Computed values

According to r2SCAN meta-GGA, YCoRuP2 (I-4m2) has a L* value of 75, a CIE 1976 a* coordinate of -3, a CIELAB yellow-blue coordinate b* of 4 and a C*<sub>ab</sub> of 4. At the r2SCAN meta-GGA level, orthorhombic InMg<sub>2</sub>N (Cmcm, orthorhombic) shows a L* value of 82, a CIE 1976 a* coordinate of 0.00, a CIELAB yellow-blue coordinate b* of -1 and a C*<sub>ab</sub> of 1. According to r2SCAN meta-GGA, orthorhombic Au<sub>3</sub>AgCa<sub>4</sub> (Pmm2, orthorhombic) has a L* value of 77, a CIE 1976 a* coordinate of 6, a CIELAB yellow-blue coordinate b* of 1 and a C*<sub>ab</sub> of 6. At the r2SCAN+rVV10 level, ZrBi3 (Cmcm) shows a L* value of 82, a CIE 1976 a* coordinate of 0.00, a CIELAB yellow-blue coordinate b* of 1 and a C*<sub>ab</sub> of 1.